Calculated properties

monoclinic Ga4Al3P3Sb4 in Cm
functional: r²SCAN
a-axis length: 7.179 Å
unit-cell parameter b: 4.145 Å
lattice parameter c: 23.87 Å

BaAu3Si in P21/m, As substituting for Si, 1 in 6
functional: r²SCAN
a-axis length: 4.649 Å
unit-cell parameter b: 9.217 Å
lattice parameter c: 5.330 Å
average distance from the dopant site to its 6 nearest neighbors: 2.729 Å
volume change per atom: 0.426 %

triclinic Nb5Mo5Si6 in P1
functional: r²SCAN
a-axis length: 5.012 Å
unit-cell parameter b: 7.364 Å
lattice parameter c: 7.383 Å

rhombohedral Au4Zn in R-3m
functional: r²SCAN
a-axis length: 2.921 Å
lattice parameter c: 34.31 Å
crystal density: 16.77 g/cc
avg. NN distance rNN: 2.777 Å
closest atom–atom distance: 2.680 Å

rhombohedral MnHfF6 in R-3, point defect Ta_Hf, site fraction 1/4
functional: r²SCAN
remark: doubtful: the cell may not be fully relaxed
a-axis length: 5.826 Å
lattice parameter c: 13.97 Å
volume change per atom: -0.626 %

WMoSeTe3, 2D sheet
functional: r²SCAN
a-axis length: 3.495 Å
unit-cell parameter b: 6.056 Å
vertical height h between the lowest and highest atoms: 3.663 Å

tetragonal SrCuAs in I41md, point defect La_Sr, site fraction 1/10
functional: r²SCAN
a-axis length: 4.270 Å
lattice parameter c: 14.62 Å
average distance from the dopant site to its 12 nearest neighbors: 3.222 Å
volume change per atom: -0.482 %

tetragonal Au12CuIn3 in P4/mmm
functional: r²SCAN
a-axis length: 4.166 Å
lattice parameter c: 16.44 Å

Sm2O2S in P-3m1
functional: PBEsol
a-axis length: 3.844 Å
lattice parameter c: 6.610 Å
crystal density: 7.160 g/cc
avg. NN distance rNN: 2.417 Å
closest atom–atom distance: 2.299 Å
experiment: a = 3.893, c = 6.717 Å (La2O3 type), density = 6.87 g/cm³ (X-ray)

hexagonal Nb5Si4 in P63/mcm, point defect Pb_Si (8-fold site), site fraction 1/16
functional: r²SCAN
a-axis length: 7.871 Å
lattice parameter c: 5.388 Å
average distance from the dopant site to its 8 nearest neighbors: 2.725 Å
volume change per atom: 2.465 %

monoclinic TaSn3S8 in C2/m
functional: r2SCAN+D3(BJ)
a-axis length: 13.37 Å
unit-cell parameter b: 3.578 Å
lattice parameter c: 12.85 Å

MgCd4Hg3S8 in P3m1, Al substituting for Hg (site 3 of 3), 1 in 9
functional: r²SCAN
a-axis length: 4.155 Å
lattice parameter c: 26.93 Å
average distance from the dopant site to its 4 nearest neighbors: 2.285 Å
volume change per atom: -0.542 %

trigonal Yb3Si5 in P31m, point defect In_Si (3-fold site), site fraction 1/15
functional: r²SCAN
remark: doubtful
a-axis length: 6.549 Å
lattice parameter c: 4.252 Å
average distance from the dopant site to its 3 nearest neighbors: 2.709 Å
volume change per atom: 0.044 %

cubic HfFeCo4 in F-43m, point defect Au_Co, site fraction 1/16
functional: r²SCAN
a-axis length: 6.778 Å
average distance from the dopant site to its 6 nearest neighbors: 2.516 Å
volume change per atom: 3.152 %

trigonal La3RhAl3Ge2 in P31m
functional: r²SCAN
a-axis length: 7.297 Å
lattice parameter c: 4.404 Å

WInO4 in P-3m1
functional: HSE06
a-axis length: 5.894 Å
lattice parameter c: 7.572 Å
crystal density: 5.286 g/cc
avg. NN distance rNN: 1.903 Å
mean bond length at the In site for 6-fold coordination: 2.579 Å